| Formula | Symmetry | Case | Method | Remark | Result |
|---|---|---|---|---|---|
| rock-salt zirconium nitride | - | +1% uniaxial strain along [001] | r²SCAN | - | density of states at the Fermi energy 0.329 states/eV per atom; avg. Fermi velocity vF 10.35 10⁵ m/s; strain energy 1.825 meV/atom; longitudinal stress in uniaxial tension (+) or compression (−) 4.817 GPa |
| Zn5Ni4Pt | C2/m, monoclinic | +3% uniaxial strain along [100] | GGA-PBEsol | doubtful | density of states at the Fermi energy 0.310 states/eV per atom |
| YGa2 | P6/mmm | - | revTPSS | - | density of states at the Fermi energy 0.410 states/eV per atom; avg. Fermi velocity vF 6.546 10⁵ m/s |
| MgSiP2 | R-3m | - | revPBE | - | density of states at the Fermi energy 0.380 states/eV per atom; avg. Fermi velocity vF 8.350 10⁵ m/s |